* regular O atom near the a-HfO2/a-InGaZn4O7 interface, 6.6 Å into the amorphous InGaZn4O7 from interface 2, total charge +1, reaction: O-H → H on another O, sought towards the channel's middle: HSE06 + transition-state theory with a kT/h prefactor (remark: one path at one site in one model; not checked against measurements) log10 of the ZPE-corrected reverse rate constant in s⁻¹ at 125 °C 9.1, log10 of the ZPE-corrected reverse rate constant in s⁻¹ at 400 °C 10.9
* polar Pca2_1 Hf0.5Zr0.5O2(001) slab between the (110) faces of two tungsten electrodes shorted together, 8 cation planes thick, ordered alloy, bcc W strained to fit the film, abrupt single-domain model, polarization counted from cubic fluorite, with 1/2 H added for each outermost cation at its top interface, polarized toward the top interface, planes counted from the interface that the polarization points away from: r²SCAN+rVV10 (remark: not checked against measurements) out-of-plane polar shift between the cation and anion sublattices at cation layer 2 0.29 angstrom, out-of-plane polar shift between the cation and anion sublattices at cation layer 3 0.30 angstrom, out-of-plane polar shift between the cation and anion sublattices at cation layer 4 0.30 angstrom, out-of-plane polar shift between the cation and anion sublattices at cation layer 5 0.31 angstrom, out-of-plane polar shift between the cation and anion sublattices at cation layer 6 0.31 angstrom, out-of-plane polar shift between the cation and anion sublattices at cation layer 7 0.31 angstrom
* gaseous ScCl2, name: scandium dichloride: ωB97M-V//ωB97X-D3(BJ) (remark: not checked against measurements; not a one-electron transition, so may not be a spectrum's first strong band) electron affinity at the fixed neutral geometry 1.56 eV, VDE of the anion 1.56 eV
* amorphous Si2N2O functionalized with NH2 at 1.7/nm², OH at 3.4/nm² and NH at 3.4/nm², reaction Ru(tmm)(CO)3 → RuC7H6O3* (in which the surface's Si-N bond parts; Ru(tmm)(CO)3 = tricarbonyl(trimethylenemethane)ruthenium), in-plane cell area 1.18 nm²: rev-vdW-DF2//r²SCAN+rVV10 (remark: not checked against measurements; its edge-sharing tetrahedra may be unusually reactive; one patch of a glass that a learned potential made; the slab has a lower form) reaction energy before product desorption, relative to the separated reactants -0.50 eV